Simulation summary

When the Y_Sr defect in layered perovskite Sr2RuO4 (I4/mmm) (1-in-10 replacement) is calculated with MACE-MPA-0 (machine-learned potential), the ΔE_sub is -1.30 eV.
We ran vdW-DF-cx on the N_S defect (next to 2 Hf and 1 V) in Hf2ZrVS8 (P2/m) (1-in-16 replacement) (remark: doubtful: it includes the strain energy of another functional's geometry) and found that its ΔE_sub is 0.62 eV.
We ran LDA on the Cd_Ga defect in Y3NiIn2Ga3 (P31m) (1-in-9 replacement) (remark: doubtful: it includes the strain energy of another functional's geometry) and found that its ΔE_sub is 0.39 eV.
When B substituting for Si (site 3 of 4) in HfSi2C3 (P3m1) (1 in 16) is calculated with HSE06 (remark: doubtful: it includes the strain energy of another functional's geometry), the ΔE_sub is 3.75 eV.